O₂V (Pbca), using the TiO₂ cell parameters by DFT (PBEsol) → mean distance to the closest neighbouring atom 1.855 angstrom, mean distance d_avg of the 6 nearest atoms from the V site 1.955 angstrom
KSScTe (R3m), uniaxial [112̄0] strain of +1.5%, laterally clamped by DFT (PBE) → mean distance to the closest neighbouring atom 2.868 angstrom, minimum distance from S to its nearest neighbors 2.665 angstrom, longest S bond length in the first coordination shell 2.691 angstrom
Ba₃In₂O₆ (I4/mmm), uniaxial [001] strain of +2.4%, laterally clamped by DFT (PBEsol) → mean distance to the closest neighbouring atom 2.266 angstrom, minimum distance from In to its nearest neighbors 2.092 angstrom, longest In bond length in the first coordination shell 2.135 angstrom
PdFe (R-3m), on the lattice of NiFe by DFT (PBE) → mean distance to the closest neighbouring atom 2.512 angstrom, mean distance d_avg of the 12 nearest atoms from the Pd site 2.519 angstrom
SiSn (Cm), shear strain of +3% between the [100] and [010] directions by DFT (PBEsol) → mean distance to the closest neighbouring atom 2.501 angstrom, minimum distance from Sn to its nearest neighbors 2.532 angstrom, longest Sn bond length in the first coordination shell 2.810 angstrom
OPb, 2D sheet, uniaxial strain of +6% in the sheet plane, transverse to the shortest primitive vector by DFT (PBE) → mean distance to the closest neighbouring atom 2.326 angstrom, separation of the outermost nuclei along the surface normal 2.363 angstrom, minimum distance from O to its nearest neighbors 2.326 angstrom, longest O bond length in the first coordination shell 2.398 angstrom, in-plane transverse strain -5.462 %
AlP, sheet by DFT (PBE) → mean distance to the closest neighbouring atom 2.274 angstrom, separation of the outermost nuclei along the surface normal 0.000 angstrom, unit-cell edge length a 3.938 angstrom, mean distance d_avg of the 3 nearest atoms from the Al site 2.274 angstrom
Ga₂Na₂S₃Se (Pm), using the In₂Ga₂S₃Se cell parameters by DFT (PBE) → mean distance to the closest neighbouring atom 2.607 angstrom, mean distance d_avg of the 4 nearest atoms from the Na site 3.167 angstrom